Li4Ni3Ti2O9 (C2/m, #12) was studied in r²SCAN+U, where its density ρ equals 4.67 g/cm3 and its ΔE vs. competing phases equals 22 meV atom⁻¹.
Within r²SCAN, KPtSi (P4/nmm) is found to have a density ρ of 5.97 g/cm3, a ΔE vs. competing phases of 96 meV atom⁻¹, a cohesive energy per atom of 4.23 eV/atom and a total density of states (TDOS) at EF of 0.30 per eV per atom.
Within r²SCAN, KGaGe (P4/nmm, #129) is found to have a density ρ of 3.91 g/cm3, a ΔE vs. competing phases of 69 meV atom⁻¹, a cohesive energy per atom of 2.74 eV/atom and a total density of states (TDOS) at EF of 0.17 per eV per atom.
NbP5O15 (C2, #5) was studied in r²SCAN, where its density ρ equals 2.79 g/cm3, its ΔE vs. competing phases equals 43 meV atom⁻¹ and its cohesive energy per atom equals 5.41 eV/atom.